First-principles data

We ran PBEsol on PdNiGe2 (P21/m) (+3% biaxial strain in the (010) plane) and found that its a-axis length is 5.686 Å, its length of lattice vector b is 3.335 Å, its cell length c is 6.167 Å, its crystallographic density Dx is 8.813 g/cc, its average nearest-neighbour interatomic distance is 2.399 Å and its shortest Ge–neighbor distance in the first coordination shell is 2.337 Å.
We ran r²SCAN+D3(BJ) on ordered Hf0.5Zr0.5TaSe4 (P2/m) (+1.5% isotropic strain within the (001) plane) and found that its a-axis length is 6.375 Å, its length of lattice vector b is 3.659 Å, its cell length c is 12.36 Å, its crystallographic density Dx is 7.277 g/cc, its average nearest-neighbour interatomic distance is 2.621 Å and its shortest Zr–neighbor distance in the first coordination shell is 2.681 Å.
When Pb6SSe2Te3 (C2/m) is calculated with PBEsol, the a-axis length is 7.641 Å, the length of lattice vector b is 13.23 Å, the cell length c is 7.637 Å, the crystallographic density Dx is 8.284 g/cc, the average nearest-neighbour interatomic distance is 3.053 Å and the angle β between the conventional lattice vectors a and c is 109.5 deg.
We ran PBEsol on ordered AlSb0.25P0.25As0.5 (Pm) (uniaxial strain ε = -0.75% along [001]) and found that its a-axis length is 7.035 Å, its length of lattice vector b is 4.074 Å, its cell length c is 6.992 Å, its crystallographic density Dx is 3.599 g/cc, its average nearest-neighbour interatomic distance is 2.444 Å and its shortest As–neighbor distance in the first coordination shell is 2.450 Å.